| formula | case | functional | remark | ΔEr (each adsorbed species calculated separately) [eV] |
|---|---|---|---|---|
| the reaction MoO2(acac)2* → MoO(acac)2* + O* on Mo(321) | acac: acetylacetonate | RPBE//rev-vdW-DF2 | this method puts whole depositions too far uphill | -1.08 |